Computed values

formula  system  method  remark  result
H-covered Si(001)-2×1  reaction GaCl3(g) + H* → GaCl2* + HCl(g) (exchange with a surface group; the two bonds swap partners) at a surface Ge atom next to Si, 2.36 nm² cell  transition-state theory on ωB97M-V//r2SCAN+rVV10 with a CCSD(T) cluster correction  not checked against measurements  log k (base 10, s⁻¹) referenced to the adsorbed state, T = 800 °C 7.3; log k (base 10, s⁻¹) referenced to the adsorbed state, T = 1000 °C 8.2
(001)-oriented Si with an otherwise Cl-saturated 2×1 surface reconstruction  reaction AsH2C(CH3)3(g) → AsHC(CH3)3* + H* (dissociative adsorption) at the two atoms of one dimer (bare Si and bare Si), computational cell spanning 2.36 nm^2  transition-state theory on RPBE//r2SCAN+rVV10  r2SCAN+rVV10 missed its lab check on barriers  decadic logarithm of the unimolecular rate constant (s⁻¹) for reaction of the adsorbed complex at 400 °C 9.1; decadic logarithm of the unimolecular rate constant (s⁻¹) for reaction of the adsorbed complex at 600 °C 10.0; decadic logarithm of the unimolecular rate constant (s⁻¹) for reaction of the adsorbed complex at 800 °C 10.6; decadic logarithm of the unimolecular rate constant (s⁻¹) for reaction of the adsorbed complex at 1000 °C 11.0
monoclinic ZrO2(001) with a bridging hydroxyl coverage of 7.5 OH/nm²  reaction O-H* + AlMe2(OiPr) → O-AlMe(OiPr)* + CH4 (first ligand exchange), 1.07 nm² simulation cell  transition-state theory on rev-vdW-DF2//r2SCAN+rVV10  r2SCAN+rVV10 missed its lab check on barriers  log k (base 10, s⁻¹) referenced to the adsorbed state, T = 100 °C 5.1; log k (base 10, s⁻¹) referenced to the adsorbed state, T = 200 °C 6.7; log k (base 10, s⁻¹) referenced to the adsorbed state, T = 300 °C 7.8; log k (base 10, s⁻¹) referenced to the adsorbed state, T = 400 °C 8.5
α-cristobalite SiO2(101), θ(F) = 4.9 nm⁻²  etch step (*O)SiF3 + *Si-F → *O-*Si + SiF4(g) (SiF4 leaving, with a neighbour's F; once the site has reacted with 2 HF), in-plane supercell area: 1.63 nm2  transition-state theory on HSE06-D3(BJ)//r2SCAN+rVV10  r2SCAN+rVV10 missed its lab check on barriers; a lower path may exist  log10(k [s⁻¹]) of the activated step at 25 °C -39.0; log10(k [s⁻¹]) of the activated step at 250 °C -17.1; log10(k [s⁻¹]) of the activated step at 600 °C -5.5
β-Si3N4(0001) with mixed NH2 (6.0 per nm²) and NH (6.0 per nm²) termination  reaction N-H* + N-SiH2I* → (N)2SiH2* + HI (later ligand exchange; following N-H* + SiH2I2 → N-SiH2I* + HI; the grafted Si is bonded to one NH of the surface), 1.50 nm² simulation cell  transition-state theory on ωB97M-V//r2SCAN+rVV10  r2SCAN+rVV10 missed its lab check on barriers; the products lie above the transition state  common logarithm of the reaction rate constant over the barrier (s⁻¹) at T = 100 °C 2.5; common logarithm of the reaction rate constant over the barrier (s⁻¹) at T = 200 °C 4.4; common logarithm of the reaction rate constant over the barrier (s⁻¹) at T = 300 °C 5.6; common logarithm of the reaction rate constant over the barrier (s⁻¹) at T = 400 °C 6.5
amorphous InGaZnO4 with 6.9 OH per nm²  reaction O-H* + AlMe3 → O-AlMe2* + CH4 (first ligand exchange), 1.16 nm² cell  transition-state theory on HSE06-D3(BJ)//r2SCAN+rVV10  r2SCAN+rVV10 missed its lab check on barriers; one patch of a glass that a learned potential made  log k (base 10, s⁻¹) referenced to the adsorbed state, T = 100 °C 6.5; log k (base 10, s⁻¹) referenced to the adsorbed state, T = 200 °C 7.8; log k (base 10, s⁻¹) referenced to the adsorbed state, T = 300 °C 8.6; log k (base 10, s⁻¹) referenced to the adsorbed state, T = 400 °C 9.2
(01-12) surface of α-AlF3 at its pentacoordinate site  ligand transfer F* + AlCl(CH3)2 → CH3* + AlFCl(CH3), which hands CH3 to a top Al atom (originally bonded to 5 F), in-plane supercell area: 1.92 nm2  transition-state theory on ωB97M-V//r2SCAN+rVV10  r2SCAN+rVV10 missed its lab check on barriers; a higher saddle may lie on the way; the products lie above the transition state; the saddle may be that of another motion  common logarithm of the elementary-step rate constant in s⁻¹ at 150 °C, referenced to the adsorbed state 2.9; common logarithm of the elementary-step rate constant in s⁻¹ at 250 °C, referenced to the adsorbed state 4.5; common logarithm of the elementary-step rate constant in s⁻¹ at 350 °C, referenced to the adsorbed state 5.5
NH2/H-terminated AlN(10-10), with one NH2 per surface Al and one H per surface N  reaction N-H* + Sn(NMe2)4 → N-Sn(NMe2)3* + HNMe2 (first ligand exchange), 0.93 nm² simulation cell  transition-state theory on r2SCAN+rVV10  this method missed its lab check on barriers; a higher saddle may lie on the way; a lower path may exist; crowded by its periodic images  log k (base 10, s⁻¹) referenced to the adsorbed state, T = 100 °C 3.5; log k (base 10, s⁻¹) referenced to the adsorbed state, T = 200 °C 5.5; log k (base 10, s⁻¹) referenced to the adsorbed state, T = 300 °C 6.7; log k (base 10, s⁻¹) referenced to the adsorbed state, T = 400 °C 7.6
(2×1)-reconstructed Ge(100) surface with each dimer atom capped by a single H  etch step (*Ge)2(*GeH)GeH + H2O(g) + H2O(g) → (*Ge)(*GeH)GeH(OH) + *GeH + H2O(g) (H2O breaking the Ge-Ge back bond, with a second H2O as the proton's relay), lateral cell size: 1.28 nm²  transition-state theory on r2SCAN+rVV10  this method missed its lab check on barriers  decadic logarithm of the barrier-crossing rate constant in s⁻¹ from the adsorbed state at 25 °C -19.4; decadic logarithm of the barrier-crossing rate constant in s⁻¹ from the adsorbed state at 250 °C -6.9; decadic logarithm of the barrier-crossing rate constant in s⁻¹ from the adsorbed state at 600 °C -0.3
bilayer-stepped 4H-SiC(000-1), otherwise H-saturated  reaction SiH3* + H* → SiH2* + H2(g) (elimination from an adsorbed fragment; the group's H leaves with the other site's H, and its Si atom bonds to that site) at an atom of a step's edge and a top atom bonded to it (Si-SiH3 and C-H), 2.62 nm² simulation cell  transition-state theory on r2SCAN+rVV10  not checked against measurements  common logarithm of the reaction rate constant over the barrier (s⁻¹) at T = 1100 °C -0.4; common logarithm of the reaction rate constant over the barrier (s⁻¹) at T = 1350 °C 1.7; common logarithm of the reaction rate constant over the barrier (s⁻¹) at T = 1600 °C 3.2
Mo(110) with 5.4 Cl per nm² on its terrace  etch step *MoCl4 + *Cl → MoCl5(g) (the Mo is an adatom, and takes Cl from the terrace), 1.12 nm² cell  transition-state theory on RPBE//r2SCAN+rVV10  not checked against measurements; the products lie above the transition state  log10(k [s⁻¹]) of the activated step at 25 °C 5.4; log10(k [s⁻¹]) of the activated step at 250 °C 8.6; log10(k [s⁻¹]) of the activated step at 600 °C 10.3
Si(001) 2×1 surface, H-terminated away from the reaction site, with one Sn atom in the nearest top-layer site of the same kind not bonded to the reaction site  reaction SiHCl3(g) → SiHCl2* + Cl* (dissociative adsorption) at the two atoms of one dimer (bare Si and bare Si), 2.36 nm² simulation cell  transition-state theory on HSE06-D3(BJ)//r2SCAN+rVV10  r2SCAN+rVV10 missed its lab check on barriers  log k (base 10, s⁻¹) referenced to the adsorbed state, T = 800 °C 11.2; log k (base 10, s⁻¹) referenced to the adsorbed state, T = 1000 °C 11.3